First-principles data

arsenic selenide (P21/c) | QSGW | calculated band gap: 2.08 eV; vs measured: band gap 1.8 eV
SrLaAgS3 (C2/m) | DFT-HSE06 | calculated band gap: 1.91 eV
HfSn15Te16 (R-3m) | DFT-HSE06 | calculated band gap: 0.00 eV
Hf14ZrMoO32 (P1) | DFT-HSE06 | calculated band gap: 3.25 eV
Pb2TmSbO6 (R-3) | DFT-HSE06 (remark: 4f levels left out) | calculated band gap: 4.02 eV
Ga7Re(BF4)8 (P1) | DFT-HSE06 | calculated band gap: 3.28 eV
Ho3GaO6 (Cmc21) | DFT-HSE06 (remark: 4f levels left out) | calculated band gap: 5.33 eV
Ti7VO8(SO4)8 (P1) | HSEsol | calculated band gap: 2.98 eV
In3SeS3 (I-43m) | DFT-HSE06 | calculated band gap: 0.00 eV
Sr2FePdO6 (R-3) | DFT-HSE06 | calculated band gap: 0.00 eV
TmCuGa3 (I4mm) | DFT-r2SCAN (remark: 4f levels left out) | calculated band gap: 0.00 eV
Ba2ZnWO6 (Fm-3m) | G0W0 with spin-orbit coupling | calculated band gap: 4.80 eV
potassium pentafluorotellurate (Pbcm) | DFT-r2SCAN | calculated band gap: 5.94 eV
Y4N3 (R-3m) | DFT-PBEsol | calculated band gap: 0.00 eV
BiCd2AlO6 (P21/c) | an optimally tuned hybrid with spin-orbit coupling | calculated band gap: 2.42 eV
NaTbSi2O6 (P-1) | DFT-HSE06 (remark: 4f levels left out) | calculated band gap: 6.02 eV